{"compound": "(11-20) AlC2SnTi4 surface", "space_group": "P-6m2", "system": "thickness t = 7.7 Å", "method": "DFT-r2SCAN", "surface energy [J/m2]": 2.31}
{"compound": "(110) AuGaZn4 surface", "space_group": "P4/mmm", "system": "thickness t = 7.3 Å", "method": "DFT-r2SCAN", "computed band gap [eV]": 0.00}
{"compound": "S8Sc6Zr", "space_group": "Fm-3m", "method": "DFT-r2SCAN", "lattice constant a [Å]": 10.37}
{"compound": "(101) Pd5Sc4Zr surface", "space_group": "P4/mmm", "system": "thickness t = 9.5 Å", "method": "SG4", "density of states within about 0.2 eV of the Fermi level [states/eV per atom]": 0.807}
{"compound": "NaBiHf2O6", "space_group": "C2/m", "system": "V substituting for Hf, 1 in 6", "method": "r2SCAN+D3(BJ)", "remark": "doubtful: differences from other cells or methods may come from unequal k-meshes, smearings or other settings", "largest spin moment on one atom [μB]": 0.768}
{"compound": "CuO4S", "space_group": "P21/m", "system": "two-dimensional crystal, thickness 1 layer", "method": "HSE06+D3(BJ)", "remark": "not the ground state", "electron affinity [eV]": 5.57}
{"compound": "Br4I2Rb2Ti", "space_group": "C2/m", "method": "DFT-PBEsol", "energy of formation [eV/atom]": -1.52}
{"compound": "Sn3Ge5Se2Te6", "space_group": "Cm", "system": "neutral Sn vacancy (site 3 of 3), 48-atom cell, from the pure elements", "method": "rev-vdW-DF2", "remark": "doubtful: it includes the strain energy of another functional's geometry", "defect formation energy [eV]": 1.35}
{"compound": "Au2Ag7InSn2", "space_group": "Amm2", "system": "neutral Ag vacancy (next to 8 Ag and 4 Au), 36-atom cell", "method": "DFT-r2SCAN", "remark": "doubtful", "density of states within about 0.4 eV of the Fermi level [states/eV per atom]": 0.293}
{"compound": "NbSeSn2Te7Zr", "space_group": "Pm", "method": "DFT (LDA)", "remark": "doubtful: it includes the strain energy of another functional's geometry", "energy of mixing from ZrNbSn2Te8 and ZrNbSn2Se8 in the Pm structure [meV/atom]": -11.08}
{"compound": "Al6As3PSb2", "space_group": "P3m1", "system": "V_Al (q = 0) (site 6 of 6), periodic cell with 48 atoms", "method": "DFT-r2SCAN", "remark": "doubtful", "net spin moment of the cell [μB]": 0.116, "largest spin moment on one atom [μB]": 0.012}
{"compound": "CuHfZr2", "space_group": "P4/mmm", "method": "MACE-MPA-0 (machine-learned potential)", "remark": "without LO-TO splitting", "top optical phonon [cm-1]": 151}
{"compound": "Sr4MoVO8", "space_group": "Cmmm", "system": "neutral O vacancy (next to 1 V), 28-atom cell, from the pure elements", "method": "DFT-PBEsol", "remark": "doubtful", "defect formation energy [eV]": 5.29}
{"compound": "Mn5Si3-type Si3Y5", "system": "Ti_Si, substitution level 1/12", "method": "PET-OMat-S (machine-learned potential)", "substitution energy [eV]": 3.44}
{"compound": "stannite Cu2CdSiTe4", "space_group": "I-42m", "system": "(100) surface, 15.2 Å film", "method": "DFT-r2SCAN", "remark": "doubtful: it includes the strain energy of another functional's geometry", "surface energy [J/m2]": 0.66}
{"compound": "Ir4LaMo11", "space_group": "P1", "system": "two solute atoms far from each other", "method": "HSE12s", "remark": "doubtful: the cells may differ in a second way, such as a distortion that only some of them made, so their differences needn't come from the stated change", "density of states within about 0.4 eV of the Fermi level [states/eV per atom]": 0.776}
{"compound": "BaSrNCl", "space_group": "R3m", "system": "(11-20) surface, 3.9 Å film", "method": "optB88-vdW", "ionization energy [eV]": 2.78}
{"compound": "Cd4Hg2SeTe5", "space_group": "P3m1", "system": "P substituting for Te (site 5 of 5), 1 in 15", "method": "DFT-r2SCAN", "substitution energy [eV]": 1.21}
{"compound": "gamma-H4IN", "system": "V_H (q = 0), periodic cell with 48 atoms", "method": "HSE06+D3", "mean outward shift of the defect site's first shell of neighbours [Å]": -0.507, "largest shift of a host atom [Å]": 0.590}
{"compound": "HfNi2Si2", "space_group": "I4/mmm", "system": "Cd_Ni, substitution level 1/10", "method": "DFT-r2SCAN", "substitution energy [eV]": 2.97}
{"compound": "CuK2N6O12Pb", "space_group": "Fmmm", "system": "V_N (q = 0), periodic cell with 44 atoms", "method": "DFT-r2SCAN", "remark": "doubtful: this method may have relaxed the cell to another structure than the given one", "density of states within about 0.4 eV of the Fermi level [states/eV per atom]": 0.072, "spin polarisation near the Fermi level [%]": -80.16, "largest spin moment on one atom [μB]": 0.540}
{"compound": "RuIr3", "space_group": "P63/mmc", "system": "(10-11) surface, 9.6 Å film", "method": "DFT-PBEsol", "surface energy [J/m2]": 3.17}
{"compound": "Eu2In3Zn", "space_group": "Cm", "method": "DFT-HSE06", "net moment [μB/atom]": 2.35}
{"compound": "CoFePt", "space_group": "Imm2", "method": "EAM (force field)", "volume [Å³/atom]": 12.1}
{"compound": "(100) Bi2InTi5 surface", "space_group": "I4/mcm", "system": "thickness t = 10.6 Å", "method": "DFT (LDA)", "work function [eV]": 4.28}
{"compound": "AlLa2Mg", "space_group": "Fm-3m", "method": "HSE12s", "density of states within about 0.2 eV of the Fermi level [states/eV per atom]": 0.653, "mean Fermi velocity [10⁵ m/s]": 2.977}
{"compound": "(110) CoHfScZn surface", "space_group": "P4mm", "system": "thickness t = 6.7 Å", "method": "DFT-r2SCAN", "mean distance to the nearest neighbour [Å]": 2.687, "distance between the film's outermost nuclei [Å]": 4.774, "shortest distance between two atoms [Å]": 2.532}
{"compound": "C5NbTa2V2", "space_group": "R-3m", "system": "N_C (next to 3 Nb and 3 V), substitution level 1/20", "method": "PBEsol+DMFT", "largest lasting moment of a d shell in the paramagnet [μB]": 0.191, "largest instantaneous moment of a d shell [μB]": 1.769}
{"compound": "ordered Zr0.2Ti0.8S2", "space_group": "P-3m1", "method": "HSE06+D3(BJ)", "computed widest gap near the Fermi level [eV]": 0.797, "computed gap between filled and empty levels [eV]": 0.797}
{"compound": "Y4Ag", "space_group": "I4/m", "system": "neutral Y interstitial, 25-atom cell, Ag-rich", "method": "DFT-PBEsol", "defect formation energy [eV]": 2.52}
{"compound": "PtSe3TeTi", "space_group": "P3m1", "system": "Rh_Pt, substitution level 1/4", "method": "DFT-r2SCAN", "density of states within about 0.4 eV of the Fermi level [states/eV per atom]": 0.473}
{"compound": "Ga4AlAs5", "space_group": "I-4", "system": "Sn substituting for Al, 1 in 4", "observed": "Al0.2Ga0.8As (alloy, F-43m): band gap 1.76 eV (film, low temperature, -400 mV bias, photocurrent onset)", "method": "DFT-r2SCAN", "computed widest gap near the Fermi level [eV]": 0.963, "computed gap between filled and empty levels [eV]": 0.000}